{"compound": "an extra W atom in amorphous HfAl2O5", "system": "Fermi level at mid-gap", "method": "HSE06 on r2SCAN geometries", "remark": "not checked against measurements; a learned potential made the glass; a higher charge may be more stable", "ground-state charge state [e]": 4}
{"compound": "excess Co atom in non-crystalline HfAl2O5", "system": "E_F at midgap", "method": "DFT-r2SCAN", "remark": "not checked against measurements; a learned potential made the glass", "ground-state charge state [e]": 2}
{"compound": "GaAs", "space_group": "F-43m", "system": "Te on As's site at the Ga core of the Lomer edge dislocation, Burgers vector 1/2⟨110⟩, line along ⟨110⟩, glide plane (001), core structure: 5/7 ring, one defect per 16.0 Å of line", "method": "HSE06 on r2SCAN geometries", "remark": "not checked against measurements; the crystal between the cell's cores is strongly sheared", "equilibrium charge state q at the dislocation core for E_F = E_VBM + 47% of E_g [e]": 1, "thermodynamically stable defect charge state in bulk, E_F at 47% of the band gap above the VBM [e]": 1}
{"compound": "single Rh interstitial in amorphous SiOₓ, x = 1.5", "system": "E_F at midgap", "method": "HSE06 on r2SCAN geometries", "remark": "not checked against measurements; the glass is a bond-switching model; no lower charge was tried", "ground-state charge state [e]": 0.00}
{"compound": "excess Mg atom in non-crystalline Nb2O5", "system": "E_F at midgap", "method": "HSE06 on r2SCAN geometries", "remark": "not checked against measurements; a learned potential made the glass", "ground-state charge state [e]": 2}
{"compound": "an extra Mg atom in amorphous SrTiO3", "system": "Fermi level at mid-gap", "method": "DFT-r2SCAN", "remark": "not checked against measurements; a learned potential made the glass", "ground-state charge state [e]": 2}
{"compound": "excess Rh atom in non-crystalline Si4O5N2", "system": "E_F at midgap", "method": "DFT-r2SCAN", "remark": "not checked against measurements; a learned potential made the glass; no lower charge was tried", "ground-state charge state [e]": 0.00}
{"compound": "hexagonal aluminum nitride", "space_group": "P6_3mc", "system": "substitutional H on the N site at a pure-screw threading dislocation (b = c), screw dislocation, b = [0001], line parallel to b, lowest-energy core configuration found, 1 defect per 10.0 Å of dislocation length", "method": "HSE06 on r2SCAN geometries", "remark": "not checked against measurements", "thermodynamically stable defect charge state at the core, midgap Fermi level [e]": 0.00, "equilibrium charge state q in the bulk for E_F = E_VBM + E_g/2 [e]": 2, "Fermi level above the bulk VBM at which the defect at the core changes between charge states +2 and +1 [eV]": 2.36, "Fermi level above the bulk VBM at which the defect at the core changes between charge states +1 and 0 [eV]": 2.38, "Fermi level above the bulk VBM at which the defect at the core changes between charge states 0 and -1 [eV]": 3.86, "charge transition level ε(+2/0) in the bulk, relative to the VBM [eV]": 3.15}
{"compound": "an extra Ir atom in amorphous SiBCN with 8% H", "system": "Fermi level at mid-gap", "method": "DFT-r2SCAN", "remark": "not checked against measurements; the glass is a bond-switching model; no lower charge was tried; the guest binds to a flaw of the glass in some cells", "ground-state charge state [e]": -1}
{"compound": "AlAs", "space_group": "F-43m", "system": "interstitial Cu at the As core of the 90° Shockley partial, Burgers vector 1/6⟨112⟩, line along ⟨110⟩, glide plane (111), core structure: glide set, with the double-period reconstruction, one defect per 16.1 Å of line", "method": "HSE06 on r2SCAN geometries", "remark": "not checked against measurements", "thermodynamically stable defect charge state at the core, midgap Fermi level [e]": -1, "equilibrium charge state q in the bulk for E_F = E_VBM + E_g/2 [e]": 1}
{"compound": "cubic gallium antimonide", "space_group": "F-43m", "system": "carbon on the antimony sublattice at the Ga-core 30° Shockley partial dislocation, Burgers vector 1/6⟨112⟩, line along ⟨110⟩, glide plane (111), core structure: glide set, with its core atoms paired along the line, one defect per 17.3 Å of line", "method": "HSE06 on r2SCAN geometries", "remark": "not checked against measurements; an electronic state is unsure", "thermodynamically stable defect charge state at the core, midgap Fermi level [e]": -1, "equilibrium charge state q in the bulk for E_F = E_VBM + E_g/2 [e]": -1}
{"compound": "an extra Sn atom in organosilicate glass (SiCOH) with one methyl group to each Si", "system": "Fermi level at mid-gap", "method": "DD-PBE0 on r2SCAN geometries", "remark": "not checked against measurements; the glass is a bond-switching model; a higher charge may be more stable; no lower charge was tried", "ground-state charge state [e]": 0.00}
{"compound": "hexagonal gallium nitride", "space_group": "P6_3mc", "system": "N-site S at an a-type TED, Burgers vector 1/3⟨11-20⟩, line along [0001], glide plane (1-100), core structure: 8 ring, one defect per 10.4 Å of line", "method": "HSE06 on r2SCAN geometries", "remark": "not checked against measurements", "thermodynamically stable defect charge state at the core, midgap Fermi level [e]": 1, "equilibrium charge state q in the bulk for E_F = E_VBM + E_g/2 [e]": 1, "Fermi level above the bulk VBM at which the defect at the core changes between charge states +1 and 0 [eV]": 2.09, "Fermi level above the bulk VBM at which the defect at the core changes between charge states 0 and -1 [eV]": 2.14}
{"compound": "one Fe interstitial in carbon-doped oxide (SiCOH) with one in four bridges being CH2", "system": "E_F at midgap", "method": "PBEsol on r2SCAN geometries", "remark": "not checked against measurements; the glass is a bond-switching model", "ground-state charge state [e]": 0.00}
{"compound": "excess W atom in non-crystalline GeSe", "system": "E_F at midgap", "method": "DFT-r2SCAN", "remark": "not checked against measurements; a learned potential made the glass; no lower charge was tried", "ground-state charge state [e]": 0.00}
{"compound": "an extra Ti atom in amorphous Ga2O3", "system": "Fermi level at mid-gap", "method": "PBEsol on r2SCAN geometries", "remark": "not checked against measurements; a learned potential made the glass", "ground-state charge state [e]": 4}
{"compound": "excess Ru atom in non-crystalline WO3", "system": "E_F at midgap", "method": "DD-PBE0 on r2SCAN geometries", "remark": "not checked against measurements; a learned potential made the glass", "ground-state charge state [e]": 3}
{"compound": "excess In atom in non-crystalline La2Si2O7", "system": "E_F at midgap", "method": "DD-PBE0 on r2SCAN geometries", "remark": "not checked against measurements; a learned potential made the glass", "ground-state charge state [e]": 3}
{"compound": "excess Mg atom in non-crystalline Ta3N5", "system": "E_F at midgap", "method": "r2SCAN+rVV10 on r2SCAN geometries", "remark": "not checked against measurements; a learned potential made the glass", "ground-state charge state [e]": 2}
{"compound": "an extra W atom in hydrogenated amorphous silicon carbonitride (SiCN:H) with 39% H", "system": "Fermi level at mid-gap", "method": "PBEsol on r2SCAN geometries", "remark": "not checked against measurements; the glass is a bond-switching model; no lower charge was tried", "ground-state charge state [e]": 0.00}
{"compound": "excess W atom in non-crystalline Si2N2O", "system": "E_F at midgap", "method": "r2SCAN+rVV10 on r2SCAN geometries", "remark": "not checked against measurements; a learned potential made the glass; no lower charge was tried; the guest binds to a flaw of the glass in some cells", "ground-state charge state [e]": 0.00}
{"compound": "an extra Mo atom in amorphous Y2Si2O7", "system": "Fermi level at mid-gap", "method": "PBEsol on r2SCAN geometries", "remark": "not checked against measurements; a learned potential made the glass", "ground-state charge state [e]": 3}
{"compound": "excess Pd atom in non-crystalline InGaZnO4", "system": "E_F at midgap", "method": "DD-PBE0 on r2SCAN geometries", "remark": "not checked against measurements; a learned potential made the glass", "ground-state charge state [e]": 2}
{"compound": "excess Ir atom in non-crystalline GeO2", "system": "E_F at midgap", "method": "DD-PBE0 on r2SCAN geometries", "remark": "not checked against measurements; a learned potential made the glass", "ground-state charge state [e]": 1}
{"compound": "cubic indium phosphide", "space_group": "F-43m", "system": "Ga_In at the In core of the 90° Shockley partial dislocation, Burgers vector 1/6⟨112⟩, line along ⟨110⟩, glide plane (111), core structure: glide set, with the double-period reconstruction, one defect per 16.7 Å of line", "method": "HSE06 on r2SCAN geometries", "remark": "not checked against measurements", "equilibrium charge state q at the dislocation core for E_F = E_VBM + 64% of E_g [e]": 0.00, "thermodynamically stable defect charge state in bulk, E_F at 64% of the band gap above the VBM [e]": 0.00}
{"compound": "extra Tl atom in porous OSG (SiCOH) with CH3:Si = 2:3", "system": "E_F at midgap", "method": "HSE06 on r2SCAN geometries", "remark": "not checked against measurements; the glass is a bond-switching model", "ground-state charge state [e]": 1}
{"compound": "excess Rh atom in non-crystalline Sc2O3", "system": "E_F at midgap", "method": "PBEsol on r2SCAN geometries", "remark": "not checked against measurements; a learned potential made the glass", "ground-state charge state [e]": 1}
{"compound": "cubic silicon carbide", "space_group": "F-43m", "system": "C interstitial at the Si-core 90° Shockley partial dislocation, Burgers vector 1/6⟨112⟩, line along ⟨110⟩, glide plane (111), core structure: glide set, with the double-period reconstruction, one defect per 12.3 Å of line", "method": "HSE06 on r2SCAN geometries", "remark": "not checked against measurements", "thermodynamically stable defect charge state at the core, midgap Fermi level [e]": 1, "equilibrium charge state q in the bulk for E_F = E_VBM + E_g/2 [e]": 1, "Fermi level above the bulk VBM at which the defect at the core changes between charge states +2 and +1 [eV]": 0.89, "Fermi level above the bulk VBM at which the defect at the core changes between charge states +1 and 0 [eV]": 1.46, "Fermi level above the bulk VBM at which the defect at the core changes between charge states 0 and -1 [eV]": 1.97, "charge transition level ε(+2/+1) in the bulk, relative to the VBM [eV]": 1.03}
{"compound": "an extra W atom in organosilicate glass (SiCOH) with CH2 as a quarter of its bridges", "system": "Fermi level at mid-gap", "method": "DD-PBE0 on r2SCAN geometries", "remark": "not checked against measurements; the glass is a bond-switching model; no lower charge was tried; this method may prefer other sites", "ground-state charge state [e]": 0.00}
{"compound": "excess Rh atom in non-crystalline ZrO2", "system": "E_F at midgap", "method": "DFT-r2SCAN", "remark": "not checked against measurements; a learned potential made the glass", "ground-state charge state [e]": 1}
{"compound": "cubic gallium phosphide", "space_group": "F-43m", "system": "Ni interstitial at the P-core 90° Shockley partial dislocation, Burgers vector 1/6⟨112⟩, line along ⟨110⟩, glide plane (111), core structure: glide set, with the double-period reconstruction, one defect per 15.4 Å of line", "method": "HSE06 on r2SCAN geometries", "remark": "not checked against measurements", "thermodynamically stable defect charge state at the core, midgap Fermi level [e]": -2, "equilibrium charge state q in the bulk for E_F = E_VBM + E_g/2 [e]": 0.00, "charge transition level ε(+1/0) in the bulk, relative to the VBM [eV]": 0.70}
{"compound": "excess La atom in non-crystalline Si4O5N2", "system": "E_F at midgap", "method": "PBEsol on r2SCAN geometries", "remark": "not checked against measurements; a learned potential made the glass", "ground-state charge state [e]": 1}